Formula, Symmetry, Functional, Elastic shear modulus [GPa], Young's modulus of elasticity [GPa]
Sc4GaTe3, Pm-3m, r2SCAN+rVV10, 37, 95